First-principles data

| formula | space group | system | functional | remark | result |
|---|---|---|---|---|---|
| TiSe2Br2 | C2/m | using the ZrSe2Br2 cell parameters | PET-OMAD-S+D3(BJ) (machine-learned potential) | - | lowest ω_opt(Γ) (< 0 if imaginary) 58.81 cm^-1 |
| Al4Se3S2 | C2/m | - | DFT (LDA) | doubtful: it includes the strain energy of another functional's geometry | formation enthalpy -0.81 eV/atom |
| Nb2CaSrN2O4 | I4mm | - | DFT (PBEsol) | - | average volume per atom 13.6 Å^3/atom |
| In3TlBr4 | Cmmm | - | DFT (PBEsol) | - | theoretical energy band gap 0.87 eV |